DFT results

Compound; Space group; Functional; Result
GaTiSi; Cmcm, no. 63; r2SCAN meta-GGA; "electron-phonon coupling strength λ 0.389; electron MFP at 300 K 7.598 nm"
Ag2Cu; I4/mmm; SCAN; cell volume per atom 15.2 A^3/atom